Computed values

Task: estimate the ωB97M-V//r2SCAN+rVV10 result for the reaction O-H* + ZrCl4 → O-ZrCl3* + HCl on amorphous HfO<sub>2</sub> surface bearing 6.7 OH groups per nm² (1.19 nm² surface unit cell) (remark: not checked against measurements; includes a surface proton's move; one patch of a glass that a learned potential made).
Answer: energy of the adsorbed products relative to the separated reactants -1.92 eV, E(separated products) − E(separated reactants) -1.67 eV and energy cost of desorbing the volatile by-product 0.25 eV

Q: What does r2SCAN+rVV10 give for a surface Zr atom (bonded to 7 O; 1.4 Å below the surface's top heavy atom; one of 3 alike) of pristine (-111) facet of m-ZrO<sub>2</sub>?
A: The shortest Zr–O bond is 1.98 Å and the largest bonded Zr–O distance is 2.34 Å.

Task: estimate the ωB97M-V/SMD//B3LYP-D4 with 12 explicit outer waters result for the aqueous protolysis reaction [Mn(H<sub>2</sub>O)<sub>6</sub>]³⁺ ⇄ [Mn(OH)(H<sub>2</sub>O)<sub>5</sub>]²⁺ + H⁺ (remark: this method missed its lab check; the method's mean absolute error on like measurements is 1.6 log units; a structure keeps a stray imaginary mode).
Answer: pKa (25 °C) -2.2 and standard reaction Gibbs energy at 25 °C -12.3 kJ/mol

Task: estimate the r2SCAN meta-GGA result for an O vacancy near the interface of SiO2 on Si(001) under 1.5% biaxial tension (2.7 Å into the amorphous SiO<sub>2</sub> from interface 1, site bonded to 2 Si, E<sub>F</sub> at the VBM of Si, vs. O<sub>2</sub> molecules) (remark: one site in one model; not converged with the cell's size; not checked against measurements).
Answer: formation energy of the defect with charge q = +2 9.26 eV

Q: What does r2SCAN ΔSCF on r2SCAN+rVV10 geometries give for a C atom (in C4H9S; bonded to 2 H and 2 C; one of 2 alike) of reacted BuSH (split into C4H9S (on Ru) and H (on Ru)) on bare Ru(0001) surface (at a coverage of 0.99/nm²) (remark: its lab check passed, but had no case like this; other products may be lower)?
A: The binding energy E<sub>b</sub> of the carbon 1s level with respect to the Fermi energy after calibration to one experimental line is 284.50 eV.

Task: estimate the PBE0-D3(BJ) result for gaseous [Y(OiPr)3]2.
Answer: dipole moment μ 0.21 D, HOMO level -6.98 eV, calculated HOMO-LUMO separation 6.41 eV, ZPE 1538.3 kJ/mol, standard molar entropy at 298 K 992 J/(mol K) and harmonic ν̃ of the most intense IR band 1210 1/cm

Task: estimate the ωB97M-V/SMD//B3LYP-D4 result for cleavage of the Si–C bond in Si(CH<sub>3</sub>)<sub>3</sub>-CH<sub>3</sub>, a molecular model of low-k organosilicate glass, by the F⁻ ion in water (3 extra explicit H2O, [etchant] = 1 M, direct route, no adduct) (remark: this method missed its lab check).
Answer: relative Gibbs energy of the pre-reactive complex (25 °C, separated reactants as zero) 29.1 kJ/mol, Gibbs energy of the transition state relative to the separated reactants (Si-F forms, Si-C breaks and 2 H transfers, 25 °C) 193.7 kJ/mol and free energy of the product complex with respect to the isolated reactants at 25 °C -5.5 kJ/mol

Q: What does r2SCAN+rVV10 give for the reaction BuCCH → C6H9* + H* (by C-H scission, on the surface's metal atoms; BuCCH = 1-hexyne) on bare TiN(100) (1.16 nm² cell)?
A: The transition-state Bader charge of the reacting C atom is -0.41 e and the transition-state Bader charge of the reacting H atom is -0.28 e.

Q: What does HSE06 (relaxed in HSE06) give for the N-for-O substitution in amorphous In-Zn oxide with 1 In to every 2 Zn (O site with d(O–Zn) = 1.88 Å and d(O–In) = 2.03, 2.05 Å in the defect-free cell) (remark: a learned potential made the glass; not checked against measurements, and a related check on crystals missed; one site in one model)?
A: The effective correlation energy U_eff is 0.05 eV.

Task: estimate the HSE06 on r2SCAN geometries result for an O atom (neighbours In at 2.07 Å (which has 5 O), In at 2.08 Å (5 O), In at 2.14 Å (6 O); 2.42 Å from the defect) at an O vacancy (charge +1; the missing O was bonded to 3 In and 1 Zn; nearest metals In at 2.0 Å, In at 2.3 Å, Zn at 2.4 Å, In at 2.4 Å and Zn at 3.2 Å) in amorphous In-Ga-Zn-O (In:Ga:Zn = 4:1:1) (remark: a learned potential made the glass; it may ionize in a larger cell; this form is never the stable one in HSE06).
Answer: s contribution to the local spin moment in the PAW sphere 0.006 electrons and p-projected spin density integrated over the atomic PAW sphere 0.035 electrons

Q: What does HSE06 on r2SCAN geometries give for a Zn atom (bonded to 4 O; 3.86 Å from the defect) at interstitial H (charge -1; as H on metal; nearest metals Ga at 1.6 Å, Ga at 2.1 Å, Ga at 2.9 Å, Zn at 3.1 Å and Zn at 3.2 Å) in amorphous Ga-Zn-O with Ga:Zn = 2:1 (remark: such values missed their lab check; a learned potential made the glass; usually not the lowest form at this charge; includes a lasting rearrangement of the glass)?
A: The ⁶⁷Zn quadrupolar coupling constant C_Q is -32.4 MHz.

Q: What does RPBE + defect scattering theory give for a substitutional antimony dopant (Sb<sub>Cu</sub>) in Cu [Fm-3m, No. 225]?
A: The Δρ<sub>0</sub>/c in the dilute limit is 4.86 μΩ cm per at.%.

Q: What does harmonic transition-state theory on rev-vdW-DF2 give for the dissociation of MoO<sub>2</sub>Cl<sub>2</sub>* into MoOCl<sub>2</sub>* and O* on the Si-terminated (112) surface of tetragonal MoSi<sub>2</sub> precovered with 7.3 O atoms/nm² (1.24 nm² surface supercell) (remark: this method missed its lab check on clean surfaces' barriers; the layer has a lower arrangement that the search missed; the surface itself rearranges; may include a further rebuilding of the surface; only an estimate, as no saddle converged; may be too fast, as any rise to the separated fragments isn't counted)?
A: The base-10 logarithm of the reaction probability per incident gas molecule at 300 °C, if not blocked by the layer is 0.0.

Q: What does transition-state theory on r2SCAN+rVV10 give for the reaction [C4H10O3P]H* + HfCp(NMe2)3 → [C4H10O3P]Hf(C5H5)(NMe2)2* + HNMe2 (HfCp(NMe2)3 = (cyclopentadienyl)tris(dimethylamido)hafnium) at a full inhibitor layer of butylphosphonic acid (bound by BuPO3H2 → PC4H10O3* + ½ H2; 5.4 per nm²) on pristine W(110) (10 Pa gas pressure, 1.48 nm² cell) (remark: not checked against measurements; from a constrained structure, not a true saddle; the final products' energy is unknown; with estimated vibrations)?
A: The log10 of the site-normalised net rate (s⁻¹) at 150 °C, parallel reactions not considered is -71.3, the log10 of the site-normalised net rate (s⁻¹) at 250 °C, parallel reactions not considered is -59.0 and the log10 of the site-normalised net rate (s⁻¹) at 350 °C, parallel reactions not considered is -50.7.

Q: What does r2SCAN+rVV10 give for pseudomorphic Re on Cu(100) (1 monolayer) (remark: a stack has a lower form in a 2×2 cell)?
A: The E<sub>vac</sub> − E<sub>F</sub> is 5.58 eV, the minimum first-layer–substrate Cu distance is 2.68 Å, the net Bader charge per atom of the first layer is -0.03 e, the absolute Hirshfeld spin moment per atom of the top layer is 0.00 μB and the top-layer ε<sub>d</sub> relative to E<sub>F</sub> is -1.20 eV.

Q: What does r2SCAN meta-GGA give for a pair made of a substitutional carbon dopant and nitrogen in an interstitial position (C<sub>Si</sub>–N<sub>i</sub>) in diamond cubic Si [Fd-3m, No. 227] (charge -1, Cs symmetry, local vibrational mode: the 4th highest of 5)?
A: The Δω<sub>harm</sub> (¹²C→¹³C at defect C) is -18.8 1/cm and the harmonic frequency shift on substituting ³⁰Si for ²⁸Si at a neighboring site 1.63 Å from the defect N atom is -2.3 1/cm.